| Crystal | Symmetry | Case | Functional | Remark | Result |
|---|---|---|---|---|---|
| sinoite (disilicon dinitride oxide) | - | O_N-N_O pair, charge 0, C1 symmetry, atom: the defect's O, with 3 Si as neighbours | r2SCAN | - | Einstein frequency along the stiffest axis (all other atoms fixed) 716 cm^-1; single-atom vibrational frequency along the axis of intermediate stiffness with all other atoms frozen 562 cm^-1; Einstein wavenumber along the softest principal axis (all other atoms fixed) 372 cm^-1 |
| alpha-alumina | #167 | C_O defect, charge +2, C1 symmetry, atom: the defect's C, with 2 O and 3 Al as neighbours | r2SCAN | - | Einstein frequency along the stiffest axis (all other atoms fixed) 821 cm^-1; single-atom vibrational frequency along the axis of intermediate stiffness with all other atoms frozen 691 cm^-1; Einstein wavenumber along the softest principal axis (all other atoms fixed) 573 cm^-1 |
| alpha-quartz silica | #154 | Hᵢ-Hᵢ pair, charge 0, C2 symmetry, atom: one of the defect's two H, with 1 H as neighbours | r2SCAN | - | Einstein frequency along the stiffest axis (all other atoms fixed) 3215 cm^-1; single-atom vibrational frequency along the axis of intermediate stiffness with all other atoms frozen 833 cm^-1; Einstein wavenumber along the softest principal axis (all other atoms fixed) 483 cm^-1 |
| o-hafnium oxide | #29 | Zr_Hf-Si_Hf pair, charge -2, C1 symmetry, atom: the defect's Si, with 3 O as neighbours | PBEsol at r²SCAN's lattice | - | Einstein frequency along the stiffest axis (all other atoms fixed) 390 cm^-1 |
| 4H-silicon carbide | #186 | Cᵢ-Al_Si pair, 4H polytype, charge 0, Cs symmetry, atom: the defect's C, with 1 C, 2 Si and 1 Al as neighbours | r2SCAN | - | Einstein frequency along the stiffest axis (all other atoms fixed) 1346 cm^-1; single-atom vibrational frequency along the axis of intermediate stiffness with all other atoms frozen 531 cm^-1; Einstein wavenumber along the softest principal axis (all other atoms fixed) 438 cm^-1 |
| β-silicon nitride | #176 | Va_Si-O_N pair, charge -3, Cs symmetry, atom: the defect's O, with 2 Si as neighbours | r2SCAN | further local modes may be missing | Einstein frequency along the stiffest axis (all other atoms fixed) 925 cm^-1; single-atom vibrational frequency along the axis of intermediate stiffness with all other atoms frozen 522 cm^-1; Einstein wavenumber along the softest principal axis (all other atoms fixed) 344 cm^-1 |
| w-aluminum nitride | - | Hᵢ-Sc_Al pair, charge +1, Cs symmetry, atom: the defect's H, with 1 N as neighbours | r2SCAN | - | Einstein frequency along the stiffest axis (all other atoms fixed) 3167 cm^-1; single-atom vibrational frequency along the axis of intermediate stiffness with all other atoms frozen 955 cm^-1; Einstein wavenumber along the softest principal axis (all other atoms fixed) 927 cm^-1 |
| InGaZnO₄ (IGZO) | #10 | Oᵢ-Hᵢ pair, Ga and Zn ordered in rows, charge +1, C1 symmetry, atom: the defect's O, with 1 O, 1 Ga and 1 In as neighbours | r2SCAN | - | Einstein frequency along the stiffest axis (all other atoms fixed) 715 cm^-1; single-atom vibrational frequency along the axis of intermediate stiffness with all other atoms frozen 596 cm^-1; Einstein wavenumber along the softest principal axis (all other atoms fixed) 205 cm^-1 |
| alpha-germanium | - | Fᵢ defect, at the measured lattice, charge +1, C2 symmetry, atom: the defect's F, with 2 Ge as neighbours | r2SCAN | - | Einstein frequency along the stiffest axis (all other atoms fixed) 493 cm^-1; single-atom vibrational frequency along the axis of intermediate stiffness with all other atoms frozen 189 cm^-1; Einstein wavenumber along the softest principal axis (all other atoms fixed) 81 cm^-1 |
| hexagonal gallium nitride | - | O_N-Ge_Ga pair, charge 0, Cs symmetry, atom: the defect's O, with 3 Ga as neighbours | r2SCAN | - | Einstein frequency along the stiffest axis (all other atoms fixed) 596 cm^-1; single-atom vibrational frequency along the axis of intermediate stiffness with all other atoms frozen 589 cm^-1; Einstein wavenumber along the softest principal axis (all other atoms fixed) 328 cm^-1 |
| h-boron nitride | - | C_N-C_B pair, at the measured lattice, charge +1, C2v symmetry, atom: the defect's C nearest to N, with 2 N and 1 C as neighbours | r2SCAN | - | Einstein frequency along the stiffest axis (all other atoms fixed) 1174 cm^-1; single-atom vibrational frequency along the axis of intermediate stiffness with all other atoms frozen 1159 cm^-1; Einstein wavenumber along the softest principal axis (all other atoms fixed) 633 cm^-1 |
| ordered Hf₀.₅Zr₀.₅O₂ | #7 | Hᵢ-Al_Hf pair, polar orthorhombic phase, Hf and Zr in alternate (001) planes, charge 0, C1 symmetry, atom: the defect's H, with 1 O, 1 Zr and 1 Hf as neighbours | r2SCAN | - | Einstein frequency along the stiffest axis (all other atoms fixed) 3389 cm^-1; single-atom vibrational frequency along the axis of intermediate stiffness with all other atoms frozen 1065 cm^-1; Einstein wavenumber along the softest principal axis (all other atoms fixed) 600 cm^-1 |
| diamond cubic silicon | #227 | Coᵢ-C_Si pair, charge 0, C2v symmetry, atom: the defect's C, with 4 Si as neighbours | r2SCAN | further local modes may be missing | Einstein frequency along the stiffest axis (all other atoms fixed) 588 cm^-1; single-atom vibrational frequency along the axis of intermediate stiffness with all other atoms frozen 580 cm^-1; Einstein wavenumber along the softest principal axis (all other atoms fixed) 549 cm^-1 |
| bixbyite indium oxide | #206 | N_O-Ga_In pair, charge -1, C1 symmetry, atom: the defect's N, with 1 Ga and 3 In as neighbours | r2SCAN | - | Einstein frequency along the stiffest axis (all other atoms fixed) 657 cm^-1; single-atom vibrational frequency along the axis of intermediate stiffness with all other atoms frozen 527 cm^-1; Einstein wavenumber along the softest principal axis (all other atoms fixed) 504 cm^-1 |